{"formula": "Q³ α-cristobalite SiO2(101) surface (4.9 SiOH nm⁻²)", "case": "band of the C-C stretch of CH bonded to two C and Hf (the lower in wavenumber of 2 such; one mode per cell) at the reacting site before the step O-Hf(C5H5)(NMe2)(OH)* + H2O → O-Hf(C5H5)(OH)2* + HNMe2 (earlier: HfCp(NMe2)3 binds at O-H and loses NMe2 as HNMe2, then H2O replaces the grafted group's NMe2 with OH, releasing HNMe2), cell covering 1.6 square nanometres", "xc": "r²SCAN+rVV10", "remark": "such values missed their lab check in r2SCAN+rVV10", "harmonic vibrational frequency [cm⁻¹]": 1147, "harmonic frequency with H replaced by D [cm⁻¹]": 1088}